Calculated properties

harmonic transition-state theory on optB88-vdW//rev-vdW-DF2 gives *BHF2 → *BHF + *F over Ru(0001) (remark: the same calculation in rev-vdW-DF2 missed its lab check on barriers; a reactant or product has no intact minimum) a log10(k1/s⁻¹), forward step, T = 200 °C of 5.3, a log10(k1/s⁻¹), forward step, T = 300 °C of 6.5, a log10(k1/s⁻¹), forward step, T = 400 °C of 7.4 and a log10 of the reactive sticking probability at 300 °C of -1.4.

HSE06 predicts that monoclinic P21/c HfO2 co-doped with Lu (6.25%) and Ta (6.25%) on the cation sublattice (σ = 0, single SQS configuration, Hf28Lu2Ta2O64) (remark: not checked against measurements) has a ⟨ε∞⟩ of 4.29.

ωB97X-D3(BJ) gives the gas-phase oxidative addition Pt(CH3)2(cod) + SiH2Cl2 → PtH(SiHCl2)(CH3)2(cod) (cod: 1,5-cyclooctadiene) a Hirshfeld charge of the platinum atom in the product of 0.38 e.

ωB97M-V//r2SCAN+rVV10 gives the reaction Y(hfac)2* + F* → Y vacancy + YF(hfac)2(g) at a top Y atom (originally bonded to 3 O and 3 F) on surface-fluorinated bixbyite Y2O3(111) (F coverage: 3.1 atoms/nm²) (lateral cell area of 1.94 nm²) (remark: not checked against measurements; a state may be metastable) an energy cost of releasing the etch product from the surface into the gas phase of 7.77 eV.

rev-vdW-DF2 gives the reaction SiFN(CH3)2* → N(CH3)2* + SiF* on Si-terminated PtSi(011) (axes b < a < c) (remark: not checked against measurements) a ΔrE for separately adsorbed species of 0.07 eV.

r2SCAN ΔSCF predicts that a native O interstitial neighboring a substitutional Sn impurity at the Ga site in monoclinic Ga2O3 (charge -1, on the O site with 3 Ga at 1.84 to 1.94 Å and the Ga site with 6 O at 1.94 to 2.07 Å, atom: Sn with 7 O at 2.06 to 2.21 Å, part of the defect) (remark: such values missed their lab check, which had only other elements) has a Sn 3d BE shift referenced to the tin-on-gallium defect with charge +1 of -0.94 eV, an initial-state Sn 3d binding-energy shift with respect to the Sn_Ga defect with charge +1 of -0.87 eV and a final-state screening term in ΔEB(Sn 3d) relative to Sn_Ga(q = +1) of -0.07 eV.

rev-vdW-DF2//r2SCAN+rVV10 predicts that the etch step (*O)3SiCl + HF(g) + H2O(g) → (*O)2SiClF + *OH + H2O(g) (HF breaking the Si-O back bond, with H2O as the proton's relay) on single-silanol-terminated (101) surface of α-cristobalite SiO2 with a hydroxyl density of 4.9 nm⁻² (periodic slab with a lateral area of 1.63 nm²) (remark: not checked against measurements; a better way to the gas may need less) has an energy required to desorb the volatile reaction product of 0.47 eV.

HISS gives an ordinary bond between two As atoms in the near-interface region of Al2O3 on (001)-oriented, As-terminated In0.5Ga0.5As (1.2 Å into the In0.5Ga0.5As from interface 1, the upper As-terminated (001) face of In0.5Ga0.5As against Al2O3, total charge 0, reaction: among the atoms of As-As + HF, a step that breaks As-As, Al-O and F-H and forms As-As, As-H, Al-F and Al-F) (remark: one path at one site in one model; a more direct path may be much lower; an end point may not be fully relaxed; not checked against measurements) a TS energy referenced to the separated reactants, neutral site and gas-phase HF of 0.16 eV.

PBEsol + Boltzmann transport with a constant mean free path gives B2 YIn (DFT-r2SCAN optimised crystal structure) (remark: the same calculation in r2SCAN missed its lab check) a Hall carrier density at 295 K from the absolute value of the average Hall coefficient of 1.04 ×10²² cm⁻³ and a Hall mobility per nanometre of carrier mean free path (T = 295 K) of 2.79 cm²/Vs.

PBEsol (partly with r2SCAN force constants) + T-matrix and Boltzmann transport predicts that Mo in an interstitial position in cubic diamond (C) (charge-neutral) (remark: the same calculation in r2SCAN missed its lab check; from a small supercell, whose images affect the defect strongly) has a defect concentration giving ΔκL/κL,0 = −10% at 300 K of 8.9e+17 per cm³ and a defect concentration giving ΔκL/κL,0 = −50% at 300 K of 1.3e+19 per cm³.

r2SCAN+rVV10 predicts that a free-standing (101) film of 12 cation layers cut from non-polar orthorhombic (Pbcn) Hf0.5Zr0.5O2 (indexed on a 4.9 × 5.7 × 5.2 Å cell, Hf and Zr in alternate planes, bare) (remark: not checked against measurements) has an average nearest-neighbour bond length in cation plane 1 starting from the higher-vacuum-level face of 2.108 Å, an average nearest-neighbour bond length in cation plane 2 starting from the higher-vacuum-level face of 2.117 Å, an average nearest-neighbour bond length in cation plane 3 starting from the higher-vacuum-level face of 2.087 Å, an average nearest-neighbour bond length in cation plane 4 starting from the higher-vacuum-level face of 2.088 Å, an average nearest-neighbour bond length in cation plane 5 starting from the higher-vacuum-level face of 2.086 Å and an average nearest-neighbour bond length in cation plane 6 starting from the higher-vacuum-level face of 2.089 Å.

ωB97M-V//ωB97X-D3(BJ) predicts that gaseous Si(SiMe3)F3 (name: trifluoro(trimethylsilyl)silane) (remark: the ion is at best metastable) has a contribution of silicon 3p atomic orbitals to the molecular orbital holding the excess electron in the relaxed anion of 47 %, a contribution of silicon 3s atomic orbitals to the molecular orbital holding the excess electron in the relaxed anion of 21 %, a contribution of fluorine 2p atomic orbitals to the molecular orbital holding the excess electron in the relaxed anion of 8 %, a contribution of carbon 2p atomic orbitals to the molecular orbital holding the excess electron in the relaxed anion of 6 %, a fraction of the relaxed anion's excess-electron orbital outside the occupied free-atom shells of 13 % and an RMS radius of the excess-electron orbital in the relaxed anion of 2.2 Å.

B2GP-PLYP-D3(BJ)//ωB97X-D3(BJ) gives the gas-phase DEA reaction IrFCl + e⁻ → IrCl⁻ + F (remark: not checked against measurements; a ground state's spin is unsure) a thermochemical onset at 0 K of 2.71 eV.

scalar-relativistic CCSD(T) predicts that an isolated pair of neutral Cl and Cr atoms (lowest electronic state found, head-on collision, by centre-of-mass energy) (remark: not checked against measurements) has a distance of closest approach r0 at E = 1000 eV of 0.4711 Å and a distance of closest approach r0 at E = 3000 eV of 0.3114 Å.

LAK on r2SCAN geometries gives an In atom (bonded to 6 O and 1 H; to 6 O without the defect; 2.02 Å from the defect) at interstitial H (charge -1; as H on metal; nearest metals In at 1.9 Å, In at 2.0 Å, In at 2.2 Å, In at 3.2 Å and Zn at 3.3 Å) in amorphous indium-zinc oxide (5:1 In:Zn) (remark: such values missed their lab check, which had only other elements; a learned potential made the glass; usually not the lowest form at this charge) a ¹¹⁵In NQCC (C_Q) of -91 MHz.

HSE06 predicts that interstitially incorporated C close to where the SiO2 film meets the 4H-SiC(1-100) substrate (1.1 Å into the amorphous SiO2 from interface 1, bonded to 1 C + 1 O at charge +2, bonded to 1 O + 2 Si at charge -2) (remark: one site in one model; includes a wider rearrangement of the stack; this method missed its lab check) has a spacing of the (q/q−1) and (q+1/q) charge transition levels, U_eff = ε(q/q−1) − ε(q+1/q), at q = 0 of 1.11 eV.

B2GP-PLYP-D3(BJ)//ωB97X-D3(BJ) predicts that the gas-phase dissociation Hf(MeCp)(NMe2) → Hf(MeCp) + NMe2 (remark: not checked against measurements; a ground state's spin is unsure; spin-contaminated) has a BDE(0 K) of 3.98 eV.

ωB97M-V//r2SCAN+rVV10 predicts that an inhibitor layer of CF3COOH (bound by CF3COOH + OH* → C2O2F3* + H2O) on non-crystalline Al2O3 with 7.2 surface OH groups per square nanometer (lateral cell area: 1.11 nm²) (remark: r2SCAN+rVV10 missed its lab check on layers' densities and losses; one patch of a glass that a learned potential made; the slab has a lower form) has an incremental reaction energy per molecule from 0 to 0.9 molecules per nm² of -1.08 eV, an incremental reaction energy per molecule from 0.9 to 1.8 molecules per nm² of -0.87 eV, an incremental reaction energy per molecule from 1.8 to 2.7 molecules per nm² of -0.36 eV, an incremental reaction energy per molecule from 2.7 to 3.6 molecules per nm² of -0.33 eV and an incremental reaction energy per molecule from 3.6 to 4.5 molecules per nm² of 0.05 eV.

r2SCAN+rVV10 predicts that pseudomorphic Re on Fe(100) (1 monolayer) has a surface work function of 4.88 eV, a d_min(first layer–Fe_sub) of 2.47 Å, a net atomic charge from Bader analysis, per first-layer atom of -0.20 e, an absolute Hirshfeld spin moment per atom of the top layer of 0.06 μ_B and a top-layer εd relative to EF of -0.85 eV.

r2SCAN-D4//PBE0-D3(BJ) gives the gas-phase reaction MgCp(NH2) → MgCp + NH2 (remark: not checked against measurements) a BDE_298 of 327.1 kJ mol⁻¹.

r2SCAN gives In on Si's site next to interstitial C in diamond cubic Si (Fd-3m) (charge -1, Cs symmetry, local vibrational mode: the 3rd highest of 3, mostly of atoms other than the defect's C) a harmonic frequency ω of 545 cm-1 and a harmonic vibrational frequency (64-site supercell, single k-point) of 551 cm-1.

PBEsol on rescaled r2SCAN geometries predicts that the substitutional-interstitial Ta-B pair (Ta on the Cu site) in Cu (No. 225) (supercell of 108 sites, pair distance 2.44 Å, 3 shared host neighbours, B with 6 neighbouring Cu) (remark: not checked against measurements; the lone B has another site of nearly the same energy) has a binding energy of the complex (positive if association is favoured) of 0.411 eV.

r2SCAN+rVV10//rev-vdW-DF2 gives the adsorbate cyclo[C(CH2CH3)CH2CH2CH2CH] on a NiAl(110) slab with Al and Ni both in the terminating layer (remark: the same calculation in rev-vdW-DF2 missed its lab check) an energy of adsorption (negative = exothermic) of -0.75 eV and a formation energy relative to CH4(g) and H2(g) of 5.91 eV.

detailed balance with unit sticking on rev-vdW-DF2 predicts that cyclo[CH(SiI3)CHCHCHCH] adsorbed on Si-terminated C49-TiSi2(021) (axes a < c < b) (remark: this method missed its lab check on binding energies) has a common logarithm of the desorption rate coefficient k_des in s⁻¹ at 200 °C of 5.9, a common logarithm of the desorption rate coefficient k_des in s⁻¹ at 300 °C of 8.3 and a common logarithm of the desorption rate coefficient k_des in s⁻¹ at 400 °C of 10.0.

ωB97M-V//ωB97X-D3(BJ) gives the gas-phase dissociation (SiMe2O)3 → C5H15O3Si3 (SMILES C[Si]1O[Si](C)(C)O[Si](C)(C)O1) + CH3 (parent molecule: hexamethylcyclotrisiloxane) (remark: not checked against measurements) a BDE(0 K) of 4.18 eV.

LC-ωPBE-D3(BJ)/SMD//B3LYP-D4 with no outer waters predicts that the aqueous conversion of [Hf(H3SiO4)2(OH)2(H2O)2] (octahedral, singlet, ligand bound by 2 O, protonated at O ×6) to [Hf(H3SiO4)2(OH)2(H2O)] (trigonal bipyramidal, singlet, ligand bound by 2 O, protonated at O ×6) (balanced by liquid water; ligand, in any protonation state: silicate) (remark: not checked against measurements) has a ΔG⦵ at 25 °C of 20.5 kJ mol⁻¹.

r2SCAN gives a Zn atom (bonded to 4 O; 2.98 Å from the defect) at an O vacancy holding one H (charge +1; as H on metal; the missing O was bonded to 1 In, 1 Ga and 2 Zn; nearest metals Ga at 1.7 Å, In at 2.2 Å, Zn at 2.9 Å, Zn at 3.0 Å and Zn at 3.0 Å) in amorphous mixed oxide of indium, gallium and zinc in the atomic proportions 3:1:2 (remark: such values missed their lab check; a learned potential made the glass; includes a lasting rearrangement of the glass) a QCC C_Q for Zn-67 of -18.9 MHz and a ηQ of 0.46.

r2SCAN-D4//ωB97X-D3(BJ) predicts that the gas-phase dissociation CuH(hfac) → CuH + hfac (hfac: hexafluoroacetylacetonato) (remark: not checked against measurements) has a BDE(0 K) of 3.13 eV.

rev-vdW-DF2 gives a MoS2/α-In2Se3 heterostructure (monolayer on polar monolayer) (√7×√7 on 2×2 cells, rotated by 19°, the polar layer strained to fit, as the polar layer's dipole switches from away from MoS2 to toward it) (remark: not checked against measurements) an energy change ΔE of 1.26 meV Å⁻², a shift of the electrostatic potential in the vacuum above relative to that in the vacuum below of 2.052 V, a ΔCBO (MoS2 CBM − polar-layer CBM) of -0.968 eV and a change in the average electrostatic potential at the MoS2 atoms relative to that at the polar-layer atoms of 0.970 V.

PBEsol + non-self-consistent spin-orbit coupling on rescaled r2SCAN geometries gives an unsupported 0.42-nm-thick nanosheet with (110) faces, made of IrAl (No. 221) (thickness 2 ML, temperature 300 K, current direction [001]) (remark: not checked against measurements) a G_ball/W of 5.74 G₀/nm, a specific ballistic conductance Gb/A of 1.05 ×10¹⁵ S/m², a ballistic conductance per unit area normalised by its bulk value of 3.23 and a conductivity normalised by its bulk value at the same constant τ of 1.84.

PBE0-D3(BJ)//ωB97X-D3(BJ) predicts that the gas-phase dissociative electron attachment e⁻ + Bi(NMe2) → Bi + NMe2⁻ (remark: not checked against measurements; a ground state's spin is unsure) has a thermochemical onset at 0 K of 1.14 eV.

LC-ωPBE-D3(BJ)/SMD//B3LYP-D4 predicts that the reaction of Ge(OH)3–OGeH3 (model compound for GeO2) with HF and the H3O⁺ ion that cleaves the Ge–O linkage in water (microsolvated by 3 additional H2O, c(preassociated etchant) = 1 mol/L, associative path) (remark: this method missed its lab check; the change with temperature is unreliable) has a log10 k (Eyring, per bond, k in s⁻¹, 80 °C, 1 M preassociated etchant) of 4.9.